## the reaction CH3C(O)CHC(O)CHO* + O* → CH3C(O)CHC(O)CO* + OH* on Cu(111)
r2SCAN+rVV10//rev-vdW-DF2 results
remark: the same calculation in rev-vdW-DF2 missed its lab check; the barrier may be too low, as DFT didn't follow the whole path
activation energy Ea (reference: reactants adsorbed separately): 1.31 eV